Calculations on CsRbCdFeH6 (space group P3m1) (using the CsRbMgFeH6 cell parameters) with DFT-r2SCAN (remark: doubtful) yield a hole conductivity effective mass (directional harmonic mean) of 6.515 m_e.
Calculations on 21H-SiC (space group P3m1) with DFT-r2SCAN yield a unit-cell parameter a of 3.079 angstrom, a c-axis lattice parameter of 52.86 angstrom, a mass density of 3.222 g/cm^3, an average nearest-neighbor distance of 1.885 angstrom, a smallest first-neighbour distance of carbon of 1.884 angstrom and a longest C bond length in the first coordination shell of 1.893 angstrom. In experiments on it, a = 3.079, c = 47.85 Å (19H). In experiments on SiC (4H, P63mc), the density is 3.2 g/cm³.